- Zr2TiRuN4 (P21/m), Ti_{Zr}⁰ (site 1 of 2), 32-atom cell: r²SCAN mean outward shift of the defect site's first shell of neighbours -0.057 Å, largest shift of a host atom 0.201 Å